Computed values

Compound & Symmetry & Method & Result \\
\hline
C$_{8}$H$_{15}$N$_{3}$S & #2 & r2SCAN+rVV10 & hole effective mass at 17° from the normal to the ac plane 1.1 m₀; hole effective mass at 16 degrees from the crystallographic a direction 5.0 m₀ \\
NbVW$_{4}$Mo$_{2}$ & #115 & r²SCAN & minimum vanadium–molybdenum bond distance d$_{min}$ 2.72 Å; minimum vanadium–tungsten bond distance d$_{min}$ 2.72 Å; minimum tungsten–molybdenum bond distance d$_{min}$ 2.72 Å; shortest W–W distance 2.72 Å; minimum niobium–molybdenum bond distance d$_{min}$ 2.75 Å \\